{"compound": "m-HfO2", "system": "Hf-site Ca paired with O-site C (Ca_Hf–C_O), charge 0, spin 1, on the O site with 3 Hf at a mean 2.08 Å, about C1 symmetry, nucleus: O with 3 Hf at 2.13 to 2.19 Å and 1 Ca at 2.36 Å, 2.79 Å from the atom with the most spin", "method": "HSE06 hybrid DFT", "a_iso(¹⁷O) [MHz]": -6.82, "uniaxial hyperfine constant b of the oxygen-17 nucleus (A∥ = a + 2b) [MHz]": -2.02, "¹⁷O quadrupolar coupling constant CQ [MHz]": 1.40, "EFG asymmetry (Vxx − Vyy)/Vzz": 0.62, "∫(ρ↑ − ρ↓) dV over the atom's Voronoi cell [electrons]": 0.033, "spin-up minus spin-down s occupation in the atom's PAW sphere [electrons]": 0.002}
{"compound": "monoclinic ZrO2", "space_group": "P2_1/c, no. 14", "system": "Zr-site Os (Os_Zr), charge -1, spin 1/2, about C1 symmetry, nucleus: O with 3 Zr at 2.14 to 2.28 Å and 1 Os at 2.16 Å, 2.16 Å from the atom with the most spin", "method": "PBEsol on HSE06 geometries", "a_iso(¹⁷O) [MHz]": -8.03, "uniaxial hyperfine constant b of the oxygen-17 nucleus (A∥ = a + 2b) [MHz]": -4.26, "¹⁷O quadrupolar coupling constant CQ [MHz]": -2.73, "∫(ρ↑ − ρ↓) dV over the atom's Voronoi cell [electrons]": 0.028}
{"compound": "α-Al2O3", "system": "Au at an interstitial site (Au_i), charge 0, spin 1/2, about C1 symmetry, nucleus: O with 4 Al at 1.84 to 2.10 Å, 2.68 Å from the atom with the most spin", "method": "HSE06 hybrid DFT", "remark": "this charge is never the stable one", "a_iso(¹⁷O) [MHz]": -50.0, "uniaxial hyperfine constant b of the oxygen-17 nucleus (A∥ = a + 2b) [MHz]": -3.99, "¹⁷O quadrupolar coupling constant CQ [MHz]": 2.17, "EFG asymmetry (Vxx − Vyy)/Vzz": 0.13, "∫(ρ↑ − ρ↓) dV over the atom's Voronoi cell [electrons]": 0.030, "spin-up minus spin-down s occupation in the atom's PAW sphere [electrons]": 0.005}